DFT results

At the HISS level, Ga_i near the a-HfO₂/a-InGaZn₄O₇ interface (1.0 Å into the amorphous InGaZn4O7 from interface 2, bonded to 5 O at charge +3) (remark: one site in one model; shallow levels aren't counted; includes a wider rearrangement of the stack; the defect moves or rebonds away from this site) shows a stable charge across the gap of amorphous InGaZn4O7 of 3 e.

At the HISS level, In on Al's site near the interface of amorphous Al2O3 on amorphous InGaZn4O7 (1.7 Å into the amorphous Al2O3 from interface 2, at a site bonded to 5 O) (remark: one site in one model; shallow levels aren't counted) shows a stable charge across the gap of amorphous InGaZn4O7 of 0.00 e.